First-principles data

compound & symmetry & case & theory & remark & result \\
\hline
Mg2Zn3SSe4 & Cm & (010) surface, 4.0 Å film & r²SCAN & - & valence band maximum below the vacuum level 6.3 eV \\
PbCd5Se6 & R3 & neutral Se vacancy (site 3 of 4), 24-atom cell, from the pure elements & HSE06 & - & formation energy E$_{f}$ 2.7 eV \\
HfTiMnRh & P4mm & (110) surface, 6.5 Å film & r²SCAN & doubtful & work function Φ 4.1 eV \\
CaAuBiSe3 & P21/m & (001) surface, 9.5 Å film & PBEsol & - & average nearest-neighbor distance 2.757 Å; extent of the slab's atomic coordinates along the surface normal 6.884 Å; minimum nearest-neighbour distance 2.575 Å \\
Sc$_{2}$Hf$_{2}$Pd$_{9}$Pt$_{3}$ & I4/mmm, tetragonal & - & r²SCAN & - & mass density 13.08 g cm⁻³; average nearest-neighbor distance 2.804 Å; unit cell dimension a 5.620 Å; c lattice constant 16.00 Å; mean separation ⟨d⟩ between platinum and its 12 closest neighbors 2.813 Å; mean separation ⟨d⟩ between palladium and its 12 closest neighbors 2.817 Å \\
Ba2GaSnAs & P21/m & (100) surface, 15.0 Å film & HSE06 & - & computed direct band gap 0.616 eV \\
Zr$_{4}$NiZn$_{3}$ & P4/mmm, tetragonal & - & LDA & doubtful: it includes the strain energy of another functional's geometry & ΔH$_{f}$ -0.3 eV/atom \\
TiVInC & P6$_{3}$mc, hexagonal & (11$\bar{2}$0) surface plane, slab thickness = 7.6 Å & r²SCAN & - & E$_{surf}$ 2.2 J/m2 \\